First-principles data

[DFT-r2SCAN] K2Ba2GaGe2 [C2/m]: E_form = -0.39 eV per atom
[a learned potential, on a structure that the potential relaxed and DFT didn't] NiGaSbS4 [P2_1/m]: mean atomic volume of the structure optimised with a machine-learned potential and not with DFT = 22.08 Å³/atom, energy of formation ΔE_f from a machine-learned interatomic potential at the geometry optimized with that potential rather than DFT = -0.464 eV per atom, machine-learned force field energy above the hull of competing phases (MLFF-optimised geometry, not optimised by DFT) = 103 meV/atom